Computed values

α-cristobalite SiO2(101) with a single-silanol density of 4.9 nm⁻², band of the umbrella of CH3 bonded to N (6 modes per cell) at the reacting site before the step O-Mo(NMe2)3* → O-MoH(NMe2)2* + MeN=CH2 (earlier: Mo(NMe2)4 binds at O-H and loses NMe2 as HNMe2), supercell cross-section 1.6 nm² by rev-vdW-DF2 (remark: such values missed their lab check in r2SCAN+rVV10) -> intensity-weighted ⟨ν̃_harm⟩ 1386 cm⁻¹